Calculated properties

| crystal | symmetry | system | method | n_BSE(589 nm) |
|---|---|---|---|---|
| AlSeCl | P3m1 | - | HSE06+BSE | 2.225 |
| SrCaF4 | P4/nmm | 2 + 2 superlattice | HSE06+BSE | 1.557 |
| MgZrO3 | R-3c | - | HSE06+BSE | 2.138 |
| Bi₂ScAlO₆ | R3 | (0001)-plane biaxial strain: +1.5% | HSE06+BSE | 2.565 |
| MgY₂HfO₆ | R-3 | at the lattice parameters of MgLa₂HfO₆ | HSE06+BSE | 2.090 |
| Ca3SSe2 | P-3m1 | - | HSE06+BSE | 2.482 |
| rubidium calcium tribromide (RbCaBr₃) | Pm-3m | - | G0W0+BSE | 1.744 |
| TlCdSbCl₆ | P312 | - | G0W0+BSE | 2.104 |